Computed values

Q: What does r²SCAN give for an O atom (bonded to 1 In and 2 Zn; 3.10 Å from the defect) at an O vacancy holding one H (charge -1; as H on metal; the missing O was bonded to 2 In and 1 Zn; nearest metals In at 1.4 Å, In at 2.4 Å, Zn at 2.6 Å, Ga at 3.1 Å and In at 3.7 Å) in a-InGaZnO₄ at a low density of 4.75 g/cm³ (remark: such values missed their lab check; a learned potential made the glass; metals trap two of the electrons, and in HSE06 such forms are almost never as stable as charge +1)?
A: The quadrupole coupling C_Q of ¹⁷O is 4.80 MHz and the field-gradient asymmetry η is 0.53.